Crystal, System, Functional, Remark, Result
splitting of chemisorbed Al(C2H5)3Br into adsorbed Al(C2H5)3 and a bromine adatom on Al-terminated Al3Ta(110), -, r2SCAN+rVV10//rev-vdW-DF2, this method puts whole depositions too far uphill, ΔE of reaction with adsorbates at infinite separation -0.50 eV
bare m-ZrO2(-111) surface, "etch step (*F)3(*O)2(*OH)ZrF → the surface without it + ZrF4(g) (ZrF4 leaving; once the site has reacted with 4 HF), 1.33 nm^2 surface supercell", rev-vdW-DF2//r2SCAN+rVV10, not checked against measurements; other bonds change too, reaction energy to separated products at the most favorable site found 2.79 eV
Langmuir–Hinshelwood step cyclo[CCHCHCHCHCH](a) + O(a) → cyclo[CCCHCHCHCH](a) + OH(a) over Mo(321), -, rev-vdW-DF2, not checked against measurements, ΔE of reaction with adsorbates at infinite separation 0.19 eV
otherwise H-covered Si(001)-2×1, "reaction Br* + H* → HBr(g) (recombinative desorption) at neighbouring atoms of two dimers in one row (Si-Br and Si-H), 2.36 nm² cell", RPBE//r2SCAN+rVV10, not checked against measurements, reaction energy to the separated products 2.79 eV; energy of reaction to the adsorbed products (desorption not included) 2.72 eV; energy needed to release the adsorbed product into the gas phase 0.08 eV